Calculated properties

Calculations on a surface Hf atom (bonded to 6 O, and to N of the adsorbate; 1.9 Å below the adsorbate-free surface's top heavy atom) beside the adsorbed product of the step O-H* + SiH2(NEt2)2 → O-SiH2(NEt2)* + HNEt2 on hydroxylated monoclinic HfO2(-111), with 2.3 terminal OH, 2.3 bridging OH and 2.3 H2O per nm² (coverage 0.76 per nm²) with HSE06 ΔSCF on r²SCAN+rVV10 geometries (remark: its lab check passed, but had no case like this; the product may have lower forms; less sure for a transition metal in a compound) yield a core-level Hf 4f7/2 binding-energy shift (relative to the substrate's own line) of 0.39 eV.